DFT results

Formula; Symmetry; System; Method; Result
tetragonal Y4Rh4PbSi3; #107; -; PET-OMat-S (machine-learned potential); "transverse sound velocity vt of the polycrystalline aggregate 2.687 km/s; Debye temperature derived from elastic moduli 326.9 K"
CaEu2Zn2Ga; I4mm; -; PET-OMat-S (machine-learned potential); formation energy per atom -0.35 eV atom⁻¹
LuZn3InO6; R3m; -; r2SCAN+D3(BJ)-ATM; me* 0.23 m_e
monoclinic Ag3SnF7; #8; at 4 GPa; GGA-PBEsol; calculated band gap 0.54 eV
orthorhombic Sc2NiSb; #38; -; r2SCAN+rVV10; "DOS near EF (about ±0.2 eV) 0.508 states/eV per atom; Fermi velocity averaged over the Fermi surface 3.261 10⁵ m/s"
K2TeO4; I4/mmm; -; PET-OMat-S (machine-learned potential); bulk modulus B0 61 GPa
AlGa2PAs2; I-4m2; -; HSE06; volume per atom 22.1 Å^3/atom
orthorhombic tin dioxide (SnO2); #72; at 6 GPa; PBEsol+D3(BJ); minimum optical phonon frequency ω_min at the Γ point (imaginary modes negative) 89.11 1/cm